Lu4N3 (space group #217); PBEsol; net spin moment 0.0 Bohr magnetons per atom
RaPbSi (space group #31); r²SCAN; ion-clamped dielectric constant (r²SCAN) 15.14
MnFeNi6 (space group #123); PBEsol; electrical resistivity due to phonon scattering at room temperature along the least resistive direction 2.79 μΩ·cm
NiSnO3 (space group #161); r²SCAN+U; volume per atom 11 A^3/atom
Sc2SiBSe (space group P-6m2), (11-24) surface; r²SCAN; WF 3.8 eV
KNbS2 (space group #194); the study of doping limits (r²SCAN+rVV10, against HSE06's band edges); VBM-referenced Fermi energy at the hole-doping limit -3.03 eV; n-type doping limit below the conduction band minimum 1.39 eV
KYZr2Te6 (space group #162); r²SCAN; theoretical bandgap energy 0.5 eV
Ni3GeO5 (space group #162); r²SCAN+U; max. atomic moment 1.67 μB; J_s 0.00 T; energy advantage of parallel spin alignment over the best alternative arrangement -54 meV per magnetic atom
ScMnPt2 (space group P4/mmm); r²SCAN; volume per atom 16 A^3/atom
3R-AgGaO2; HSE06; theoretical minimum direct energy gap 3.45 eV; theoretical E_g^SOC 2.02 eV; density 7.23 g/cm^3; ΔE vs. competing phases -36 meV atom⁻¹; vs experiment: band gap = 2.4 eV (α); AgGaO2 (β, cristobalite structure, Pna21): band gap = 2.18 eV
Ba3Y4O9 (space group #146); PBEsol; slope of wavenumber versus pressure for the highest mode at the Brillouin zone centre 7.87 cm⁻¹ per GPa; mode Grüneisen parameter of the highest-frequency zone-center phonon 1.36; pressure coefficient of the highest-frequency Raman mode 7.87 cm⁻¹ per GPa; lowest mode Grüneisen parameter among Γ-point phonons above 50 cm⁻¹ 0.54; bulk modulus K under hydrostatic loading 112 GPa; highest Γ-point phonon frequency without LO–TO splitting 647 cm⁻¹
BaCa6Pd3O12 (space group C2); r²SCAN; density 5.10 g/cm^3; ΔE vs. competing phases 41 meV atom⁻¹; atomization energy per atom 5.03 eV atom⁻¹
ScNiZn (space group #63); r²SCAN; volume per atom 15 A^3/atom
ordered Cd0.5Zn0.5Sb1.5As0.5 (space group #76); r²SCAN; density 5.47 g/cm^3; ΔE vs. competing phases 37 meV atom⁻¹; atomization energy per atom 2.25 eV atom⁻¹
ordered ZnSb0.5As0.5 (space group #29), temperature: 600, bands: hse06, carriers: holes, doping: 19; AMSET without the carriers' screening of phonons (r²SCAN's bands fitted to HSE06's, with spin-orbit coupling); μ_h (AMSET, 600 K) 204 cm2/V·s; hole mobility μ_h at 600 K along the second-highest-mobility axis (AMSET) 131 cm2/V·s; relative contribution of polar optical phonons to hole scattering in the pure crystal at 600 K 97 %; intrinsic hole–polar-phonon scattering rate at 600 K 30.2 per ps; μ_h (p = 10¹⁹ cm⁻³, 600 K, AMSET) 165 cm2/V·s; electrical conductivity σ computed with AMSET for 10¹⁹ cm⁻³ hole doping at 600 K 264 S/cm
ScAl7P8(101) slab (space group #115); r²SCAN (remark: may be polar); γ_surf 1.2 J/m2
Zr4BeB7 (space group #35); r²SCAN; volume per atom 11 A^3/atom
Mg2SnBi4 (space group R3m); r²SCAN; density 7.51 g/cm^3; ΔE vs. competing phases 98 meV atom⁻¹; atomization energy per atom 2.32 eV atom⁻¹; total DOS at the Fermi energy 0.012 per eV per atom
half-Heusler TiNiSn (space group #216); r²SCAN; shear modulus 77 GPa; modulus of elasticity in tension 194 GPa; vs experiment: shear modulus = 67.5 GPa (half-Heusler, isotropic polycrystal, printed as c44, RUS), Young's modulus = 171.6 GPa (half-Heusler, polycrystal, hot-pressed, RUS)
Mn3CoPd2(10-13) slab (space group #164); r²SCAN; WF 4.2 eV
BeSiP2 (space group #21), temperature: 300; r²SCAN; lattice thermal conductivity κ_L in the c direction at room temperature from the phonon BTE with the r2SCAN functional 119.28 W/(m K)
Li4Al3NbO8 (space group #194); r²SCAN; net spin moment 0.0 Bohr magnetons per atom
ZrS2(0001) slab (space group #164); r²SCAN+rVV10; γ_surf 0.2 J/m2
Na6LaSb3 (space group R-3m); perturbation theory (r²SCAN); ε_∞ (AMSET input) 9.8